Calculated properties

Within r2SCAN, Nb6AlTe (space group Pm-3) (remark: metallic, and in good metals electrons carry most of the heat) is found to have a Wiedemann–Franz electronic thermal conductivity at 300 K of 4.0 W/(m K), a bulk/shear modulus ratio of 2.49, a longitudinal sound velocity vL of 5.66 km/s, a transverse sound velocity of 2.89 km/s, a Debye velocity of 3.24 km/s, a ΘD of 369 K and a minimum lattice thermal conductivity κ_min of 0.93 W/(m K).
HfCoCu (space group Cmcm) was studied in r2SCAN, where its wavelength of the reflectance dip equals 610 nm and its reflectivity at the dip equals 56 %.
Pt3Ni (space group No. 166) was studied in r2SCAN, where its number of electrons in occupied 3d states per Ni atom equals 8.6, its barycentre of the filled part of the Ni 3d band referenced to the Fermi energy equals -2.36 eV, its number of electrons in occupied 5d states per Pt atom equals 9.0 and its barycentre of the filled part of the Pt 5d band referenced to the Fermi energy equals -3.43 eV.
Pt2MgY (space group No. 123) was studied in r2SCAN, where its distance between the nearest magnesium and platinum atoms equals 2.80 Å and its distance between the nearest yttrium and platinum atoms equals 2.98 Å.
Pd4BaGe4 (space group No. 87) was studied in r2SCAN, where its spectral reflectance R(λ) at 450 nm equals 50 %, its spectral reflectance R(λ) at 550 nm equals 59 %, its spectral reflectance R(λ) at 633 nm equals 63 % and its spectral reflectance R(λ) at 650 nm equals 63 %.
Within r2SCAN+rVV10, PdBaSe2 (space group No. 63) is found to have a hole effective mass along [001] of 0.65 m0 and an a-axis hole mass mh,a of 3.9 m0.
beta-Cu4BaS3 was studied in r2SCAN, where its average Bader charge of Ba equals 1.46 e, its average Bader charge of Cu equals 0.40 e and its average Bader charge of S equals -1.02 e.
Within HSE06, double perovskite MnNiSm2O6 (remark: 4f moments left out) is found to have a largest magnitude of the magnetisation integrated over one Mn-centred atomic sphere of 2.71 μ_B and a largest magnitude of the magnetisation integrated over one Ni-centred atomic sphere of 1.67 μ_B.